Calculated properties

| Crystal | Symmetry | System | measured | Functional | Remark | Result |
|---|---|---|---|---|---|---|
| In5P4As | I-4m2 | - | - | GGA-PBE | - | Hill shear modulus 29.94 GPa; Young's modulus E in the Hill approximation 76.43 GPa; single-crystal elastic constant C11 103.4 GPa; single-crystal elastic constant C12 23.73 GPa; single-crystal elastic constant C13 43.84 GPa |
| NbSSe | P-3m1 | two-dimensional crystal, number of layers: 3 | - | PBE+D3(BJ) | doubtful | work function Φ 5.88 eV |
| rock salt sodium bromide(110) surface | - | 10.6 Å thin film | NaBr (Fm-3m): surface energy = 0.178 J/m² ((001) face, extrapolated to 0 K, cleavage or contact angle) | GGA-PBEsol | doubtful: it includes the strain energy of another functional's geometry | E_surf 0.29 J/m2 |
| GeSiO4 | P321 | - | - | GGA-PBEsol | - | calculated energy gap 3.82 eV |
| YTi2Ga4(101) surface | I4/mmm | 8.3 Å thin film | - | optB88-vdW | doubtful: it includes the strain energy of another functional's geometry | E_surf 1.44 J/m2 |
| quartz (silicon(IV) oxide) | P3_221 | (0001) surface, 5.5 Å thin film | SiO2 (amorphous): ionisation energy = 9.4 eV | PBE+D3(BJ) | - | ionisation energy 8.39 eV |
| TiSSe | - | substitutional tellurium on the sulfur site (Te_S) in a sheet, 1 out of 12 | - | GGA-PBEsol | - | substitution energy E_sub 1.12 eV |
| ZrTaS2Se2 | Pm | two-dimensional crystal, layer number N = 1 | - | rev-vdW-DF2 | - | calculated energy gap 0.00 eV |
| Hf2CH(10-10) surface | R-3m | 4.7 Å thin film | - | GGA-PBEsol | - | electronic density of states near the Fermi level (within about 0.2 eV) 0.640 states/eV per atom |
| InAl4Sb5(100) surface | Imm2 | 6.7 Å thin film | - | PET-OMat-S (machine-learned potential) | - | E_surf 0.50 J/m2 |
| In2AlAs2Sb(100) surface | Imm2 | 6.4 Å thin film | - | r²SCAN | - | ionisation energy 5.09 eV |
| TaP4 | C2/c | (001) surface, 8.3 Å film | - | GGA-PBE | doubtful: it includes the strain energy of another functional's geometry | E_surf 1.01 J/m2 |
| In2SeS | P-3m1 | two-dimensional crystal, number of layers: 3 | - | PBE+D3(BJ) | - | effective mass of electrons 0.17 m_0 |
| Cd3SSe2(100) surface | Imm2 | 6.5 Å thin film | - | HSE06@PBE | - | calculated smallest direct gap 2.374 eV |
| monoclinic Nb6C5(110) surface | - | 9.0 Å thin film | - | BLYP | doubtful: it includes the strain energy of another functional's geometry | E_surf 2.26 J/m2 |
| In2AlP3(10-10) surface | P-3m1 | 6.5 Å thin film | - | GGA-PBE | doubtful: it includes the strain energy of another functional's geometry | E_surf 0.40 J/m2 |